Calculated properties

Y2Au3Ga5 in P-4m2, tetragonal; r²SCAN; L*: 79; CIE a*: -2; CIELAB b*: 4; C*_ab: 5
LiTa2Ru3 in P4/mmm; r²SCAN; L*: 79; CIE a*: 0.00; CIELAB b*: 1; C*_ab: 1
BaPtGa3 in I4mm, tetragonal; r²SCAN; L*: 85; CIE a*: -4; CIELAB b*: 13; C*_ab: 14
La2Mg3In4 in Cmce, orthorhombic; r²SCAN; L*: 83; CIE a*: 0.00; CIELAB b*: 4; C*_ab: 4
SrAg2InGe in Imm2; r²SCAN; L*: 76; CIE a*: -3; CIELAB b*: -8; C*_ab: 8
Sc3MgS in Pm-3m; r²SCAN; L*: 77; CIE a*: -2; CIELAB b*: 6; C*_ab: 6
Ta8Nb in I4/mmm, tetragonal; r²SCAN; L*: 69; CIE a*: 12; CIELAB b*: -4; C*_ab: 12
Ni7Sn2SiP2 in I4/mmm; r²SCAN; L*: 83; CIE a*: -3; CIELAB b*: 4; C*_ab: 5
La5Au2Si2 in Cmce, orthorhombic; r²SCAN; L*: 75; CIE a*: 3; CIELAB b*: 5; C*_ab: 6
Ca2PdAg in Fm-3m, cubic; r²SCAN; L*: 88; CIE a*: -3; CIELAB b*: 23; C*_ab: 23
ZrBi2 in C2/m, monoclinic; r²SCAN+rVV10; L*: 76; CIE a*: -1; CIELAB b*: -2; C*_ab: 2
AgZnIn4 in P4/mmm, tetragonal; r²SCAN; L*: 94; CIE a*: -1; CIELAB b*: 3; C*_ab: 3
ReTc in P-6m2, hexagonal; r²SCAN; L*: 82; CIE a*: 0.00; CIELAB b*: -1; C*_ab: 1
Mg4NiRh in P4/mmm, tetragonal; r²SCAN; L*: 76; CIE a*: 4; CIELAB b*: -4; C*_ab: 6
Sr2In3 in Fdd2; r²SCAN; L*: 83; CIE a*: 0.00; CIELAB b*: 10; C*_ab: 10
Fe4RhPd4 in I4/mmm, tetragonal; r²SCAN; L*: 85; CIE a*: 0.00; CIELAB b*: 1; C*_ab: 1
TiRhGa2 in Cmcm; r²SCAN; L*: 76; CIE a*: 4; CIELAB b*: 2; C*_ab: 5
Hf5Ga in Cmmm, orthorhombic; r²SCAN; L*: 79; CIE a*: 3; CIELAB b*: 4; C*_ab: 6
PdTeSe in P3m1, trigonal; r²SCAN+rVV10; L*: 90; CIE a*: -1; CIELAB b*: 2; C*_ab: 2
ZrIrPdZn in F-43m; r²SCAN; L*: 71; CIE a*: 6; CIELAB b*: 1; C*_ab: 6
KLi6RhO6 in R-3m, rhombohedral; r²SCAN; L*: 47; CIE a*: 8; CIELAB b*: 22; C*_ab: 24
fcc plutonium; r²SCAN; L*: 86; CIE a*: 3; CIELAB b*: 0.00; C*_ab: 3
CaCu2In in Pnma, orthorhombic; r²SCAN; L*: 85; CIE a*: -2; CIELAB b*: 5; C*_ab: 5
La2Au4GaGe3 in P-4m2, tetragonal; r²SCAN; L*: 78; CIE a*: -2; CIELAB b*: 3; C*_ab: 4